Simulation summary

At the PBEsol on HSE06 geometries level, the Sc-Ga pair (Sc_Mg–Ga_Mg) in B1 MgO (charge +1, spin 1/2, about C2v symmetry, nucleus: Mg with 6 O at 2.07 to 2.11 Å, 4.24 Å from the atom with the most spin, mean of 2 alike) (remark: this charge is never the stable one) shows a ²⁵Mg NQCC of -1.34 MHz and an atomic spin population (Voronoi partitioning) of 0.010 electrons.